First-principles data

| compound | symmetry | method | remark | lowest optical phonon at the zone centre (negative if imaginary) [cm⁻¹] |
|---|---|---|---|---|
| Y2SiSe | R-3m, rhombohedral | GGA-PBEsol | - | 135.6 |
| intermetallic Fe5Pt2PdNi2 | Pmmm, orthorhombic | PET-OMat-S (machine-learned potential) | - | 49.16 |
| intermetallic YPd2Au8 | C2/m, monoclinic | GGA-PBEsol | - | 59.38 |
| V7W2Mo2 | C2/m | PET-OMAD-S (machine-learned potential) | - | 114.3 |
| cesium tin zinc telluride Cs2SnZn2Te4 | C2/m, monoclinic | PET-MAD-S 1.6 (machine-learned potential) | - | 41.12 |
| iridium indium bismuth oxide IrIn2BiO8 | Cmmm, orthorhombic | MACE-MPA-0 (machine-learned potential) | not the ground state | 84.33 |
| intermetallic TiFe2Co5 | I4/mmm, tetragonal | PET-OMat-S (machine-learned potential) | - | 165.1 |
| intermetallic Co3NiCu3 | R3m, rhombohedral | MACE-MPA-0 (machine-learned potential) | - | 55.59 |
| intermetallic Zr3Rh2PdAl3 | P-62m, hexagonal | MACE-MPA-0 (machine-learned potential) | - | 99.68 |
| intermetallic CrRu2 | C2/m, monoclinic | GGA-PBEsol | - | 138.3 |
| SnIn2Br2I2 | C2/m, monoclinic | GGA-PBEsol | - | 28.38 |
| intermetallic Sr3Cu4Al2 | C2/m, monoclinic | PET-OMat-S (machine-learned potential) | - | 62.35 |
| intermetallic CrAl12 | Im-3, cubic | MACE-MPA-0 (machine-learned potential) | - | 144.9 |
| intermetallic Co2PdNi2 | R-3m, rhombohedral | GGA-PBEsol | - | 75.47 |
| lanthanum scandium bismuth antimonide La2Sc2BiSb | I4mm, tetragonal | SevenNet-0 (machine-learned potential) | - | 44.01 |
| intermetallic TaW5Mo4 | P4/mmm, tetragonal | EAM (force field) | - | 57.56 |